First-principles data

copper(I) phosphate (space group C2/c, monoclinic) by HSE06 → computed minimum direct energy gap 2.49 eV